Crystal  Space group  System  Functional  Remark  Result
BaAl2Sb2O7  R32, #155  La_Ba center  r²SCAN with HSE06 band edges  further charges may be stable  unpaired electrons (charge +1) 0.00; unpaired electrons (charge 0) 1
arsenopyrite-type FeSbS  -  P_S center  r²SCAN with HSE06 band edges  -  unpaired electrons (charge 0) 1; unpaired electrons (charge -1) 0.00
K2Sn(NH2)6  R-3, #148  Sb_Sn center  r²SCAN with HSE06 band edges  -  unpaired electrons (charge +1) 0.00; unpaired electrons (charge 0) 1; unpaired electrons (charge -1) 0.00
lithium copper oxide (LiCuO)  I4/mmm, #139  N_O center  r²SCAN with HSE06 band edges  -  unpaired electrons (charge 0) 1; unpaired electrons (charge -1) 0.00
orthorhombic Ba2SiO4  -  K_Ba center, site 4c at 0.34 0.25 0.92  r²SCAN with HSE06 band edges  further charges may be stable  unpaired electrons (charge 0) 1; unpaired electrons (charge -1) 0.00
ordered InAs0.25P0.75  Amm2, #38  O_P center, site 4d at 0 0.25 0.62  r²SCAN+rVV10 with HSE06 band edges  -  unpaired electrons (charge +1) 0.00; unpaired electrons (charge 0) 1
Ag2SnGeS4  Pmn21  Ag on Sn's site  r²SCAN with HSE06 band edges  -  unpaired electrons (charge 0) 1; unpaired electrons (charge -1) 0.00; unpaired electrons (charge -3) 0.00
AgAlP2S6  Fdd2, #43  N_S center, site 16b at 0.02 0.24 0.5  r²SCAN with HSE06 band edges  -  unpaired electrons (charge +1) 0.00; unpaired electrons (charge 0) 1; unpaired electrons (charge -1) 0.00
Tl3SbS3  R3m  N on S's site  r²SCAN+rVV10 with HSE06 band edges  further charges may be stable  unpaired electrons (charge +2) 1; unpaired electrons (charge +1) 0.00; unpaired electrons (charge -1) 0.00
SrLuCuS3  Cmcm  Mn on Cu's site  r²SCAN with HSE06 band edges  further charges may be stable  unpaired electrons (charge +1) 5; unpaired electrons (charge 0) 4
gold niobium telluride (Au3NbTe4)  P-43m, #215  Au_i center  r²SCAN+rVV10 with HSE06 band edges  further charges may be stable  unpaired electrons (charge +1) 0.00; unpaired electrons (charge 0) 1
barium magnesium arsenide (Ba2MgAs2)  Cmc21, #36  Co_Mg center  r²SCAN+rVV10 with HSE06 band edges  -  unpaired electrons (charge +1) 4; unpaired electrons (charge 0) 3; unpaired electrons (charge -1) 2